crystal	space group	theory	result
HfZrCo2	P4/mmm	DFT-r2SCAN	Re εr at 633 nm wavelength 9.0; imaginary part of the relative permittivity at 633 nm 15
CeCrB4	Pbam	DFT-r2SCAN	formation energy -0.59 eV atom⁻¹
ErPdCu4	F-43m	DFT-r2SCAN	modulus of elasticity in shear 47.6 GPa; Young's modulus 128 GPa; Poisson's ratio (μ) 0.35; ρ_calc 10.4 g/cm3; bulk modulus B 138 GPa; elastic anisotropy index Aᵁ 0.00
Fr2SiS3	C2/m	r2SCAN + SOC	valence-band spin splitting 0.00 meV; k-linear spin-splitting coefficient of the valence band 0.00 eV Å; conduction-band spin splitting Δc 0.00 meV; k-linear conduction-band spin-splitting coefficient 0.00 eV Å
AgZn2GaSe4	I-42m	DFT-r2SCAN	silver 4d occupation number per atom 9.9; centroid of the occupied Ag 4d PDOS (E_VBM = 0) -2.98 eV; zinc 3d occupation number per atom 10; centroid of the occupied Zn 3d PDOS (E_VBM = 0) -6.68 eV; gallium 4s occupation number per atom 1.0; centroid of the occupied Ga 4s PDOS (E_VBM = 0) -7.60 eV
HfCu4In	F-43m	DFT-r2SCAN	Drude plasma energy ħΩ_p 3.88 eV; Fermi-surface rms average of vF 4.06 ×10⁵ m/s; bulk resistivity × electron mean free path 14.3 ×10⁻¹⁶ Ω m²
TaNb12In3	Pmmm	DFT-r2SCAN	first-neighbor distance r(Nb–Nb) 2.55 Å; shortest Ta–Nb bond length 2.91 Å; shortest Nb–In bond length 2.96 Å
Mg4RhCu	P4/mmm	DFT-r2SCAN	reflectivity for light of wavelength 450 nm 64 %; reflectivity for light of wavelength 550 nm 62 %; reflectivity for light of wavelength 633 nm 63 %; reflectivity for light of wavelength 650 nm 65 %